[r2SCAN] Bi in Si(001) at +2.6% strain under Br at Δμ = −0.45 eV: γ_surf = 0.753 J/m², critical Δμ for surface clearing = -1.11 eV, separation from the nearest phase boundary = 0.63 eV, segregation energy ΔE_seg = -1.92 eV